First-principles data

Ba8Mo8O23 [P4/mmm] by r2SCAN meta-GGA → ρ 6.94 g/cm^3, energy above the lowest-energy combination of other phases 51 meV per atom, cohesive energy (E_coh) 5.81 eV per atom, DOS(E_F) 0.26 per eV per atom
SnV2O6 [P321] by r2SCAN meta-GGA → ρ 5.62 g/cm^3, energy above the lowest-energy combination of other phases 118 meV per atom, cohesive energy (E_coh) 5.56 eV per atom
Nb7C2 [R-3m] by r2SCAN meta-GGA → ρ 8.00 g/cm^3, energy above the lowest-energy combination of other phases 165 meV per atom, cohesive energy (E_coh) 6.92 eV per atom, DOS(E_F) 0.70 per eV per atom
GaP3N6 [P6/mmm] by r²SCAN+rVV10 → ρ 3.62 g/cm^3, energy above the lowest-energy combination of other phases 228 meV per atom, cohesive energy (E_coh) 4.53 eV per atom
Tl2Si2O7 [C2/m] by r2SCAN meta-GGA → ρ 6.79 g/cm^3, energy above the lowest-energy combination of other phases 17 meV per atom, cohesive energy (E_coh) 4.99 eV per atom
Cu9Ge [R-3] by r2SCAN meta-GGA → ρ 9.08 g/cm^3, energy above the lowest-energy combination of other phases 5 meV per atom, cohesive energy (E_coh) 3.89 eV per atom, DOS(E_F) 0.28 per eV per atom
Li2PtH6 [Fm-3m] by r2SCAN meta-GGA → ρ 4.77 g/cm^3, energy above the lowest-energy combination of other phases -44 meV per atom, cohesive energy (E_coh) 2.96 eV per atom
Cu3RuO5 [P-1] by r2SCAN meta-GGA → ρ 6.33 g/cm^3, energy above the lowest-energy combination of other phases 147 meV per atom, cohesive energy (E_coh) 4.34 eV per atom, DOS(E_F) 0.31 per eV per atom
Fe2GeO5 [P-1] by r²SCAN+U → ρ 4.95 g/cm^3, energy above the lowest-energy combination of other phases 28 meV per atom
Ni14O13F2 [P-3m1] by r²SCAN+U+rVV10 → ρ 6.59 g/cm^3, energy above the lowest-energy combination of other phases 13 meV per atom
Ti7Mn2Cu3O2 [Imma] by r2SCAN meta-GGA → ρ 6.07 g/cm^3, cohesive energy (E_coh) 4.97 eV per atom, DOS(E_F) 0.543 per eV per atom
BiPd2ZrS6 [Pm] by r²SCAN+rVV10 → ρ 5.41 g/cm^3, energy above the lowest-energy combination of other phases 63 meV per atom, cohesive energy (E_coh) 4.38 eV per atom
Ni3PdO4 [Cmmm] by r2SCAN meta-GGA → ρ 7.45 g/cm^3, energy above the lowest-energy combination of other phases 160 meV per atom, cohesive energy (E_coh) 4.55 eV per atom
Al3SbAs2 [Imm2] by r²SCAN+rVV10 → ρ 3.95 g/cm^3, energy above the lowest-energy combination of other phases 22 meV per atom, cohesive energy (E_coh) 3.82 eV per atom
Ni3In2Bi5 [P-3m1] by r²SCAN+rVV10 → ρ 9.45 g/cm^3, energy above the lowest-energy combination of other phases 58 meV per atom, cohesive energy (E_coh) 3.31 eV per atom, DOS(E_F) 0.51 per eV per atom
L12 Mn3Ge [Pm-3m] by r2SCAN meta-GGA → ρ 7.13 g/cm^3, energy above the lowest-energy combination of other phases 21 meV per atom, DOS(E_F) 0.54 per eV per atom
CoS [P1], no spin by r²SCAN+rVV10 → ρ 5.59 g/cm^3, cohesive energy (E_coh) 4.45 eV per atom, DOS(E_F) 0.389 per eV per atom; vs measured: CoS (P63/mmc): density = 5.95 g/cm³, cohesive energy = 4.1 eV per atom
K2SiP2 [Ibam] by r2SCAN meta-GGA → ρ 2.06 g/cm^3, cohesive energy (E_coh) 3.24 eV per atom
In4As2Se3 [Cc] by r²SCAN+rVV10 → ρ 5.47 g/cm^3, energy above the lowest-energy combination of other phases 3 meV per atom, cohesive energy (E_coh) 3.29 eV per atom
Mg3NiO4 [Pm-3m] by r²SCAN+U → ρ 4.38 g/cm^3, energy above the lowest-energy combination of other phases -5 meV per atom
GeTaWS7 [Pm] by r²SCAN+rVV10 → ρ 5.18 g/cm^3, energy above the lowest-energy combination of other phases 137 meV per atom, cohesive energy (E_coh) 4.88 eV per atom, DOS(E_F) 0.16 per eV per atom
AlBN2 [Pm] by r2SCAN meta-GGA → ρ 2.81 g/cm^3, energy above the lowest-energy combination of other phases 380 meV per atom, cohesive energy (E_coh) 5.96 eV per atom
NbVMn6 [Pm] by r2SCAN meta-GGA → ρ 6.76 g/cm^3, cohesive energy (E_coh) 3.70 eV per atom, DOS(E_F) 0.777 per eV per atom
Al2HfSe5 [Cmcm] by r²SCAN+rVV10 → ρ 4.75 g/cm^3, energy above the lowest-energy combination of other phases 44 meV per atom, cohesive energy (E_coh) 4.62 eV per atom
NiAu2As2 [P4/mmm] by r²SCAN+rVV10 → ρ 11.63 g/cm^3, energy above the lowest-energy combination of other phases 250 meV per atom, cohesive energy (E_coh) 3.66 eV per atom, DOS(E_F) 0.37 per eV per atom
Au2HfO5 [P1] by r2SCAN meta-GGA → ρ 9.96 g/cm^3, energy above the lowest-energy combination of other phases 33 meV per atom, cohesive energy (E_coh) 4.91 eV per atom
Y3RuSb6 [P1] by r²SCAN+rVV10 → ρ 6.65 g/cm^3, energy above the lowest-energy combination of other phases 82 meV per atom, cohesive energy (E_coh) 4.50 eV per atom, DOS(E_F) 0.19 per eV per atom
CuZn2AlTe4 [I-42m] by r2SCAN meta-GGA → ρ 5.43 g/cm^3, cohesive energy (E_coh) 2.94 eV per atom
α-As2Te3 by r²SCAN+rVV10 → ρ 6.04 g/cm^3, energy above the lowest-energy combination of other phases -7 meV per atom, cohesive energy (E_coh) 2.73 eV per atom; vs measured: density = 6 g/cm³ (300 K), cohesive energy = 2.64 eV per atom (heats of formation)
Mn2GeSe5 [P-1] by r²SCAN+rVV10 → ρ 5.41 g/cm^3, energy above the lowest-energy combination of other phases 69 meV per atom, cohesive energy (E_coh) 3.60 eV per atom, DOS(E_F) 0.35 per eV per atom
TiTa3Mn8 [P3m1] by r2SCAN meta-GGA → ρ 10.13 g/cm^3, cohesive energy (E_coh) 4.60 eV per atom, DOS(E_F) 0.804 per eV per atom
Cr6Pt [C2/m] by r2SCAN meta-GGA → ρ 8.93 g/cm^3, energy above the lowest-energy combination of other phases 42 meV per atom, cohesive energy (E_coh) 3.89 eV per atom, DOS(E_F) 0.29 per eV per atom